Calculated properties

compound	system	method	remark	Bader partial charge on the reacting Pt atom in the transition-state structure [e]	Bader partial charge on the reacting C atom in the transition-state structure [e]	Bader partial charge on the reacting H atom in the transition-state structure [e]
clean Pt(111)	reaction aniline → C6H6N* + H* (by C-H scission), 1.07 nm² cell	r2SCAN+rVV10	its electronic state is in doubt	0.04	-0.11	0.08